First-principles data

monoclinic HfO2 (space group P21/c), interstitial B, net spin 1 μB at charge +2 and 0 μB at charge +1, in a metastable form at charge +2 by hybrid DFT (HSE06) (remark: one charge is never the lowest (negative U)) => configuration-coordinate difference ΔQ between the q = +2 and q = +1 equilibrium geometries 2.83 amu^½ Å, maximum atomic displacement between charge states +2 and +1 0.18 Å
β-Si3N4 (space group P63/m), interstitial Ir, net spin 1 μB at charge +2 and 2 μB at charge +1 by HISS => configuration-coordinate difference ΔQ between the q = +2 and q = +1 equilibrium geometries 1.86 amu^½ Å, maximum atomic displacement between charge states +2 and +1 0.20 Å
4H-SiC (space group P63mc), O on C's site next to a vacancy of Si, on the hexagonal site of C and the quasi-cubic site of Si, net spin 1 μB at charge -1 and 0 μB at charge -2 by hybrid DFT (HSE06) => configuration-coordinate difference ΔQ between the q = -1 and q = -2 equilibrium geometries 0.75 amu^½ Å, maximum atomic displacement between charge states -1 and -2 0.07 Å
diamond cubic silicon (space group Fd-3m), N interstitial, total magnetization (μB): 1 for q = 0, 0 for q = -1, metastable minimum for q = -1 by DD-r2SCAN => configuration-coordinate difference ΔQ between the q = 0 and q = -1 equilibrium geometries 2.35 amu^½ Å, maximum atomic displacement between charge states 0 and -1 0.28 Å
α-aluminum oxide (space group R-3c), Al vacancy defect, total magnetization (μB): 2 for q = +1, 3 for q = 0, metastable minimum for q = +1 by DFT (r2SCAN) (remark: may be a broken-symmetry spin state; the spin is unsure) => configuration-coordinate difference ΔQ between the q = +1 and q = 0 equilibrium geometries 1.15 amu^½ Å, maximum atomic displacement between charge states +1 and 0 0.11 Å
α-quartz SiO2 (space group P3221), interstitial H next to interstitial O, net spin 1 μB at charge 0 and 0 μB at charge -1, in a metastable form at charge 0 by HISS => configuration-coordinate difference ΔQ between the q = 0 and q = -1 equilibrium geometries 12.81 amu^½ Å, maximum atomic displacement between charge states 0 and -1 2.24 Å
zinc-blende indium(III) phosphide (space group F-43m), substitutional Ga impurity at the P site, total magnetization (μB): 0 for q = +4, 1 for q = +3, metastable minimum for q = +3 by DD-r2SCAN (remark: it has rearranged away from the named sites; one charge is never the lowest (negative U)) => configuration-coordinate difference ΔQ between the q = +4 and q = +3 equilibrium geometries 5.32 amu^½ Å, maximum atomic displacement between charge states +4 and +3 0.42 Å